| compound | case | theory | remark | result |
|---|---|---|---|---|
| N on O's site with added H near the interface of amorphous SiO2 on amorphous InGaZnO4 (model 2) | 6.4 Å into the amorphous InGaZnO4 from interface 1 | HISS | one site in one model; includes a wider rearrangement of the stack; an unsure charge correction; its depth differs with its charge; not checked against measurements | passivation reaction energy (negative if exothermic) exchanging atoms with H2 molecules (Fermi level at mid-gap of amorphous InGaZnO4) -1.69 eV |
| B on Si's site with added H near the interface of Si4O5N2 on Si(001) | 1.1 Å into the Si from interface 1 | HISS | one site in one model; not checked against measurements | passivation reaction energy (negative if exothermic) exchanging atoms with H2 molecules (Fermi level at mid-gap of Si) -1.02 eV |
| substitutional La on an Al site with added H near the amorphous Al2O3/amorphous InGaZnO4 interface | 1.1 Å into the amorphous Al2O3 from interface 1 | HISS | one site in one model; includes a wider rearrangement of the stack; not checked against measurements | passivation reaction energy (negative if exothermic) exchanging atoms with H2 molecules (Fermi level at mid-gap of amorphous InGaZnO4) -2.25 eV |
| an O vacancy with added 2 H near the interface of amorphous La2O3 on amorphous HfO2 | 0.5 Å into the amorphous HfO2 from interface 1 | r2SCAN | one site in one model; a lower structure may be missing; includes a wider rearrangement of the stack; not checked against measurements | passivation reaction energy (negative if exothermic) exchanging atoms with H2 molecules (Fermi level at mid-gap of amorphous La2O3) -0.95 eV |
| O vacancy with 2 H atoms added near the interface between HfO2 and Si(001) | 1.1 Å into the amorphous HfO2 from interface 1, the upper (001) face of Si against HfO2 | r2SCAN | one site in one model; not checked against measurements | passivation reaction energy (negative if exothermic) exchanging atoms with H2 molecules (Fermi level at mid-gap of Si) -0.66 eV |
| a Si vacancy with added H near the interface of Si2N2O on Si(001) | 3.5 Å into the Si from interface 1 | HSE06 | one site in one model; a broken-symmetry spin state; not checked against measurements | passivation reaction energy (negative if exothermic) exchanging atoms with H2 molecules (Fermi level at mid-gap of Si) -1.01 eV |
| Sn on Zn's site with added H near the interface of amorphous Al2O3 on ZnO(11-20) | 2.3 Å into the ZnO from interface 1 | HISS | one site in one model; not checked against measurements | passivation reaction energy (negative if exothermic) exchanging atoms with H2 molecules (Fermi level at mid-gap of ZnO) -0.73 eV |
| N dangling bond (backed by two Si) with added H near the interface of SiO2 on Si3N4 (model 2) | 5.1 Å into the amorphous Si3N4 from interface 1 | HSE06 | one site in one model; a lower structure may be missing; not checked against measurements | passivation reaction energy (negative if exothermic) exchanging atoms with H2 molecules (Fermi level at mid-gap of amorphous Si3N4) -1.50 eV |
| substitutional Cu on an In site with added H near the amorphous HfO2/amorphous In2O3 interface | 3.2 Å into the amorphous In2O3 from interface 1 | HSE06 | one site in one model; includes a wider rearrangement of the stack; its depth differs with its charge; not checked against measurements | passivation reaction energy (negative if exothermic) exchanging atoms with H2 molecules (Fermi level at mid-gap of amorphous In2O3) -2.54 eV |
| complex of hydrogen with silicon-site phosphorus close to where SiO2 meets (001)-oriented Si | 2.7 Å into the Si from interface 1 | HSE06 | one site in one model; includes a wider rearrangement of the stack; not checked against measurements | passivation reaction energy (negative if exothermic) exchanging atoms with H2 molecules (Fermi level at mid-gap of Si) -0.73 eV |
| (V_O + H) near the interface of β-Ga2O3(-201) with overlying amorphous Al2O3 | 1.4 Å into the amorphous Al2O3 from interface 1 | r2SCAN | one site in one model; a lower structure may be missing; the passivant doesn't stay bonded at the defect; its depth differs with its charge; not checked against measurements | passivation reaction energy (negative if exothermic) exchanging atoms with H2 molecules (Fermi level at mid-gap of β-Ga2O3) -1.39 eV |
| O dangling bond (back-bonded to two Al atoms) with added H near the amorphous Al2O3/monolayer WSe2 interface | 1.3 Å into the amorphous Al2O3 from interface 1 | HSE06+D3(BJ) | one site in one model; the defect moves or rebonds away from this site; a lower structure may be missing; not checked against measurements | passivation reaction energy (negative if exothermic) exchanging atoms with H2 molecules (Fermi level at mid-gap of monolayer WSe2) -0.61 eV |
| C on Si's site with added H near the interface of pseudomorphic Si0.75Ge0.25 on Si(001) | 3.4 Å into the Si from interface 1 | HSE06 | one site in one model; not checked against measurements | passivation reaction energy (negative if exothermic) exchanging atoms with H2 molecules (Fermi level at mid-gap of Si0.75Ge0.25) 0.61 eV |
| B on Si's site with added H near the interface of SiO2 on Si0.75Ge0.25(001) strained to Si | 3.5 Å into the Si0.75Ge0.25 from interface 1 | HSE06 | one site in one model; not checked against measurements | passivation reaction energy (negative if exothermic) exchanging atoms with H2 molecules (Fermi level at mid-gap of Si0.75Ge0.25) 0.62 eV |
| P on Si's site with added H near the interface of nitrided SiO2 on the polar faces of 4H-SiC | 3.3 Å into the 4H-SiC from interface 1, the Si face, (0001), of 4H-SiC against nitrided SiO2 | HSE06 | one site in one model; the passivant doesn't stay bonded at the defect; not checked against measurements | passivation reaction energy (negative if exothermic) exchanging atoms with H2 molecules (Fermi level at mid-gap of 4H-SiC) 1.52 eV |